First-principles data

[PBEsol] SrLaCuO4 [Cmmm], -1.6% biaxial strain in the (001) plane (remark: doubtful): average in-plane stress (tensile positive) = -4.003 GPa
[PBE+U] Ca4Mn2Fe7O17 [P1]: net spin moment = 0.53 μB/atom
[GFN1-xTB (tight binding)] orthorhombic B₅N₂As₃ [Imm2]: wavenumber of the lowest-lying optical phonon at the Brillouin zone centre (negative if imaginary) = 150.5 cm-1
[PBEsol] orthorhombic InBAsSb [Pmm2], -0.5% (001) biaxial strain: D(E) averaged from about 0.2 eV below to about 0.2 eV above E_F = 0.433 states/eV per atom, average Fermi velocity = 6.499 10⁵ m/s, elastic strain energy = 0.404 meV/atom, average in-plane stress (tensile positive) = -0.494 GPa
[PW91] Sc5In2N7 [C2/m], -2.25% biaxial strain in the (001) plane: effective mass of electrons = 0.39 mₑ
[HSE06@PBE] tetragonal Ge₂Si [I4̄m2], (001) plane strained biaxially by +2%, remaining dimensions unchanged: calculated electronic band gap = 0.84 eV
[PBE] trigonal ordered In₀.₅Al₀.₅N [P3m1]: heat of formation = -0.53 eV/atom
[PBE] monoclinic BeZn₃Te₄ [Cm], +2% axial strain in the [001] direction: longest center-to-vertex distance in the Zn coordination polyhedron = 2.701 Å, mean ε_trans = -0.491 %